Computed values

the a-Lu0.9Si0.1O1.55/GaN heterojunction was studied in DFT (r2SCAN) (remark: a learned potential made the glass), where its insulator density equals 8.596 g cm⁻³ and its high-frequency dielectric constant of the insulator equals 3.506. the a-La2O3/GaN(0001) heterojunction was studied in r²SCAN with hybrid band edges (remark: a learned potential made the glass; this method failed its lab check), where its VBO (GaN relative to La2O3) equals 0.28 eV and its internal photoemission barrier equals 4.86 eV. Experiment gives the interface of GaN with La2O3 a valence band offset of 1.9 eV (GaN's edge is the higher, MBE film, XPS). Within r²SCAN+rVV10, As2Te3(100) on LaYO3(110) is found to have a work of separation of 0.62 J/m², a minimum interfacial distance of 1.76 angstrom and an interface dipole potential of 1.24 eV. BiOCl(001) on WC(10-10) was studied in r²SCAN+rVV10 (remark: this method missed its lab check), where its film ε∞,zz (z along the surface normal) equals 4.77. a-ZrO2 with a crystalline Ta3AlN4 metal gate, interfacial oxygen 2 nm⁻² was studied in DFT (r2SCAN) (remark: a learned potential made the glass), where its vacuum work function of the separated metal slab equals 5.144 eV and its work of adhesion Wad for rigid separation equals 2.751 J/m². Within hybrid DFT (HSE06), Al_Si at the C49-TiSi2(021)/Si(110) interface (areal density 1.19 × 10¹⁴ cm⁻²) (remark: the contact is strongly strained; the reference site may not be converged; an idealized interface; the same calculation in r2SCAN failed its lab check) is found to have a segregation energy from bulk Si of -1.41 eV, an impurity segregation energy at the interface with respect to the C49-TiSi2 bulk of -0.13 eV and an E_bulk(impurity in C49-TiSi2) − E_bulk(impurity in Si) of -1.28 eV. a substitutional N impurity (As or P site) at the In0.5Ga0.5P/GaAs(001) interface (areal density 1.56 × 10¹⁴ cm⁻²) was studied in hybrid DFT (HSE06), where its energy at the As site in bulk GaAs relative to the main interface site equals 0.20 eV, its ΔE vs. main interface site (As site, GaAs atomic layer 1) equals 0.06 eV, its ΔE (substituting for P in In0.5Ga0.5P atomic layer 2, relative to the main interface site) equals 0.00 eV and its energy at the P site in bulk In0.5Ga0.5P relative to the main interface site equals 0.01 eV. Within DFT (r2SCAN), a film of RhO2 on ZnO(10-10) is found to have an energy per unit interface area of 0.94 J/m². a film of VPd2 on AlGaN2(000-1) was studied in DFT (r2SCAN), where its energy per unit interface area equals 1.32 J/m². Within r²SCAN+rVV10, Ta(100) on Ca3Ti2O7(100) is found to have a minimum interfacial distance of 1.99 angstrom and an interface dipole potential of 2.14 eV. Within r²SCAN+rVV10 with HSE06 band edges, P6/mmm NbB2(10-11) on P-4m2 CdZnTe2(100) [zincblende (110)] (remark: this method failed a lab check: a barrier's change between two metals on one substrate) is found to have an electron Schottky barrier of 0.69 eV and a hole Schottky barrier of 0.84 eV. the In0.375Al0.625As0.625P0.375–Ga0.1875Al0.8125As heterointerface, (110) orientation, at the in-plane lattice constant of Ga0.1875Al0.8125As was studied in HSE06+SOC, where its CBO (Ga0.1875Al0.8125As relative to In0.375Al0.625As0.625P0.375) equals 0.102 eV, its VBO (In0.375Al0.625As0.625P0.375 relative to Ga0.1875Al0.8125As) equals 0.088 eV, its calculated band gap of In0.375Al0.625As0.625P0.375 equals 1.792 eV and its calculated band gap of Ga0.1875Al0.8125As equals 1.982 eV. Within r²SCAN+rVV10, Pt(111)/Ti-terminated Ti2AlC(0001) (remark: this method failed its lab check) is found to have a work of separation of 6.28 J/m² and an equilibrium wetting angle θeq of 0 deg. Within r²SCAN+rVV10 with HSE06 band edges, LaSn3(110)/YScO3(001) (remark: this method failed a lab check: a barrier's change between two metals on one substrate) is found to have an electron Schottky barrier of 2.50 eV and a hole Schottky barrier of 3.80 eV. Within r²SCAN with HSE06 band edges, a film of Nb3Ga on CdSe(000-1) (remark: this method failed its lab check) is found to have an electron Schottky barrier of 0.36 eV and a hole Schottky barrier of 1.06 eV. Pnma Ni3B(001) on C2/m HgCdO2(100) was studied in r²SCAN+rVV10 (remark: this method failed a lab check: work of separation), where its work of separation equals 2.34 J/m². WSi2 on InGaAs2(110) was studied in r²SCAN with HSE06 band edges (remark: this method failed a lab check: a barrier's change between two contacts on one III–V crystal; this method failed a lab check: a barrier's change between two nitrides or other such compounds on Si or Ge), where its electron Schottky barrier equals -0.16 eV and its hole Schottky barrier equals 0.68 eV. Within HSE06+SOC, the In0.4375Al0.0625Ga0.5As–In0.75Ga0.25As0.3125P0.6875 heterointerface, (001) orientation, at the in-plane lattice constant of InP is found to have a CBO (In0.75Ga0.25As0.3125P0.6875 relative to In0.4375Al0.0625Ga0.5As) of 0.109 eV, a VBO (In0.4375Al0.0625Ga0.5As relative to In0.75Ga0.25As0.3125P0.6875) of 0.231 eV, a calculated band gap of In0.4375Al0.0625Ga0.5As of 0.751 eV and a calculated band gap of In0.75Ga0.25As0.3125P0.6875 of 1.091 eV. Within r²SCAN+rVV10, Cu3Au(111)/β-silicon nitride-structured Si3N4(10−10) (remark: this method failed its lab check) is found to have a work of separation of 1.55 J/m², a Wad (capped at 2γ_metal) of 1.55 J/m² and an equilibrium wetting angle θeq of 93 deg. crystalline Hf3VN4 on amorphous ZrO2 was studied in DFT (r2SCAN) (remark: a learned potential made the glass; this method failed its lab check), where its EWF equals 3.532 eV. Within r²SCAN+rVV10 with HSE06 band edges, the NaMgAs(001)/Ca2ZnN2(001) heterojunction is found to have a VBO (NaMgAs relative to Ca2ZnN2) of -0.56 eV and a CBO (NaMgAs relative to Ca2ZnN2) of -0.41 eV. Ga in place of Si at the interface of SiO2 on Si(001), model with a dimer (0.42×10¹⁴ per cm²) was studied in DFT (r2SCAN) (remark: a nearly equal site gives another shift; includes band bending; an idealized interface; this method failed its lab check), where its upward shift of the SiO2 band edges relative to silicon caused by the dopant equals 0.28 eV. the AlSb0.5625As0.4375–Ga0.125In0.875P heterointerface, (001) orientation, at the in-plane lattice constant of InP was studied in HSE06+SOC, where its CBO (Ga0.125In0.875P relative to AlSb0.5625As0.4375) equals -0.594 eV, its VBO (AlSb0.5625As0.4375 relative to Ga0.125In0.875P) equals 0.460 eV, its calculated band gap of AlSb0.5625As0.4375 equals 1.480 eV and its calculated band gap of Ga0.125In0.875P equals 1.345 eV. single-layer ZrS3 in contact with ZrN(100) was studied in r²SCAN+rVV10 (remark: the sheet didn't stay whole), where its work of adhesion W_adh for rigid separation equals 3.046 J/m², its vertical distance between the monolayer and the surface equals 2.637 angstrom, its contact work function equals 2.223 eV and its vacuum level shift on adding the 2D layer equals 2.782 eV.